Computed values

Task: estimate the r2SCAN+rVV10 result for silver bismuth tetraiodide (AgBiI4) [Imma].
Answer: magnetization M 0.00 Bohr magnetons per atom

Task: estimate the r2SCAN result for Li6MgBr6Cl2 [Fm-3m].
Answer: magnetization M 0.00 Bohr magnetons per atom